{"compound": "(112̄0) FeCo₅ surface", "space_group": "No. 187", "system": "6.1 Å thick film", "method": "r2SCAN", "average DOS within approximately ±0.2 eV of the Fermi level [states/eV per atom]": 0.764, "largest single-site spin moment (m_max) [Bohr magnetons]": 3.074}